Calculated properties

At the r2SCAN meta-GGA level, interstitial O near the a-SiO₂/a-InGaZnO₄ interface (5.7 Å inside amorphous InGaZnO₄ from interface 1, coordinated by 1 In, 1 O and 1 Zn in the +2 charge state and by 2 Ga, 1 In and 1 Zn in the -2 state) (remark: one site in one model; a metastable level in HSE06; the glass itself may hold the carrier; not converged with the cell's size; an unsure charge correction; its depth differs with its charge; the same calculation in HSE06 missed its lab check) shows a transition level above valence band of amorphous InGaZnO4 (+2/+1) of 0.42 eV.